Within TASK on r2SCAN geometries, Si3Ge (space group P-4m2) with substitutional P occupying 1.56% of the Ge sublattice (1.9×10²⁰ atoms/cm³) (non-SOC calculation, ordered alloy host at its undoped r2SCAN lattice constants, periodic neutral impurity array) (remark: not checked against measurements) is found to have an impurity potential seen by electrons 0.20 eV from EC at a crystal momentum transfer of 0.40 Å⁻¹ (rms matrix element × V_cell) of 45 eV Å³.
Within LAK on r2SCAN geometries, ZnO (space group P63mc) with 2.08% Zr occupancy of the Zn sites (8.8×10²⁰ Zr atoms per cm³) (neutral dopants arranged periodically, fixed undoped r2SCAN cell, without spin-orbit interaction) (remark: not checked against measurements) is found to have an impurity potential seen by electrons 1.05 eV from EC at a crystal momentum transfer of 0.60 Å⁻¹ (rms matrix element × V_cell) of 19 eV Å³.
ZnO (space group P63mc) with 1.39% Ge occupancy of the Zn sites (5.9×10²⁰ Ge atoms per cm³) (neutral dopants arranged periodically, fixed undoped r2SCAN cell, without spin-orbit interaction) was studied in TASK on r2SCAN geometries (remark: not checked against measurements), where its impurity potential seen by electrons 0.54 eV from EC at a crystal momentum transfer of 0.40 Å⁻¹ (rms matrix element × V_cell) equals 210 eV Å³.
Within r2SCAN, monoclinic β-Ga2O3 (C2/m) with 2.78% of the O atoms replaced by Se (1.6×10²¹ cm⁻³) (periodic array of neutral dopants, site beside 3 Ga (1 of them tetrahedral), at the undoped r2SCAN lattice, no spin-orbit coupling) (remark: not checked against measurements) is found to have an impurity potential seen by electrons 1.21 eV from EC at a crystal momentum transfer of 0.67 Å⁻¹ (rms matrix element × V_cell) of 23 eV Å³.
monoclinic β-Ga2O3 (C2/m) with 2.78% of the O atoms replaced by I (1.6×10²¹ cm⁻³) (periodic array of neutral dopants, site beside 3 Ga (1 of them tetrahedral), at the undoped r2SCAN lattice, no spin-orbit coupling) was studied in HSE06 on r2SCAN geometries (remark: not checked against measurements; forms that distort the whole host were lower), where its impurity potential seen by electrons 1.21 eV from EC at a crystal momentum transfer of 0.67 Å⁻¹ (rms matrix element × V_cell) equals 91 eV Å³.
InGaZnO4 in the R3m structure with 6.25% F occupancy of the O positions (dopant density 3.1×10²¹ cm⁻³) (crystal with Ga and Zn in separate layers, periodic array of neutral dopants, site beside 1 Ga and 3 Zn, at the undoped r2SCAN lattice, site symmetry 3m, no spin-orbit coupling) was studied in TASK on r2SCAN geometries (remark: not checked against measurements; another form is close in energy, and other methods may prefer it), where its impurity potential seen by electrons 2.69 eV from EC at a crystal momentum transfer of 1.12 Å⁻¹ (rms matrix element × V_cell) equals 33 eV Å³.
Within TASK on r2SCAN geometries, P63mc ZnO containing 1.2×10²¹ cm⁻³ of Ga_Zn substitutional defects (2.78% of Zn sites) (neutral dopants arranged periodically, fixed undoped r2SCAN cell, without spin-orbit interaction) (remark: not checked against measurements) is found to have an impurity potential seen by electrons 1.05 eV from EC at a crystal momentum transfer of 0.60 Å⁻¹ (rms matrix element × V_cell) of 50 eV Å³.
InGaZnO4 (R3m) with Ta on 11.1% of the In sites (1.4×10²¹ cm⁻³) (crystal with Ga and Zn in separate layers, periodic array of neutral dopants, at the undoped r2SCAN lattice, no spin-orbit coupling) was studied in LAK on r2SCAN geometries (remark: not checked against measurements; its carriers are neither clearly free nor bound), where its impurity potential seen by electrons 1.51 eV from EC at a crystal momentum transfer of 0.73 Å⁻¹ (rms matrix element × V_cell) equals 30 eV Å³.
monoclinic β-Ga2O3 (C2/m) with 2.78% of the O atoms replaced by Cl (1.6×10²¹ cm⁻³) (ordered neutral dopants, 3 Ga neighbors (1 tetrahedral), undoped-host lattice (r2SCAN), site sym. m, w/o SOC) was studied in r2SCAN (remark: not checked against measurements), where its impurity potential seen by electrons 1.21 eV from EC at a crystal momentum transfer of 0.67 Å⁻¹ (rms matrix element × V_cell) equals 28 eV Å³.
heavily bismuth-doped SiGe (F-43m, 1.5×10²¹ dopant atoms/cm³ on 6.25% of the germanium sites) (non-SOC calculation, ordered alloy host at its undoped r2SCAN lattice constants, periodic neutral impurity array) was studied in TASK on r2SCAN geometries (remark: not checked against measurements), where its impurity potential seen by electrons 0.07 eV from EC at a crystal momentum transfer of 1.13 Å⁻¹ (rms matrix element × V_cell) equals 140 eV Å³.
Within r2SCAN, P63mc ZnO containing 1.2×10²¹ cm⁻³ of H_O substitutional defects (2.78% of O sites) (neutral dopants in a periodic supercell, lattice constants fixed at the undoped r2SCAN values, 3m site symmetry, without SOC) (remark: not checked against measurements; another form is close in energy, and other methods may prefer it) is found to have an impurity potential seen by electrons 1.05 eV from EC at a crystal momentum transfer of 0.60 Å⁻¹ (rms matrix element × V_cell) of 150 eV Å³.
cubic SiC (3C, F-43m) doped with 7.6×10²⁰ cm⁻³ As (1.56% of the C sites) (neutral dopants arranged periodically, fixed undoped r2SCAN cell, without spin-orbit interaction) was studied in HSE06 on r2SCAN geometries (remark: not checked against measurements), where its impurity potential seen by electrons 0.00 eV from EC at a crystal momentum transfer of 1.44 Å⁻¹ (rms matrix element × V_cell) equals 110 eV Å³.
Within TASK on r2SCAN geometries, Sn-doped SiGe (F-43m, 8.7×10²⁰ cm⁻³, 3.7% of Si sites substituted) (non-SOC calculation, ordered alloy host at its undoped r2SCAN lattice constants, periodic neutral impurity array) (remark: not checked against measurements) is found to have an impurity potential seen by electrons 0.12 eV from EC at a crystal momentum transfer of 1.07 Å⁻¹ (rms matrix element × V_cell) of 13 eV Å³.
Ge (Fd-3m) with P on 1.85% of the Ge sites (8.1×10²⁰ cm⁻³) (periodic array of neutral dopants, at the undoped r2SCAN lattice, no spin-orbit coupling, conduction band edge taken at L) was studied in TASK on r2SCAN geometries (remark: not checked against measurements), where its impurity potential seen by electrons 0.25 eV from EC at a crystal momentum transfer of 0.64 Å⁻¹ (rms matrix element × V_cell) equals 68 eV Å³.
Within r2SCAN, InGaZnO4 in the R3m structure with 11.1% Tl occupancy of the In positions (dopant density 1.4×10²¹ cm⁻³) (periodically doped crystal, Ga and Zn segregated by layer, neutral dopants, cell held at the pristine r2SCAN size and shape, no spin-orbit interaction) (remark: not checked against measurements) is found to have an impurity potential seen by electrons 1.51 eV from EC at a crystal momentum transfer of 0.73 Å⁻¹ (rms matrix element × V_cell) of 120 eV Å³.
P63mc ZnO containing 1.2×10²¹ cm⁻³ of Hf_Zn substitutional defects (2.78% of Zn sites) (neutral dopants arranged periodically, fixed undoped r2SCAN cell, without spin-orbit interaction) was studied in r2SCAN (remark: not checked against measurements), where its impurity potential seen by electrons 1.05 eV from EC at a crystal momentum transfer of 0.60 Å⁻¹ (rms matrix element × V_cell) equals 20 eV Å³.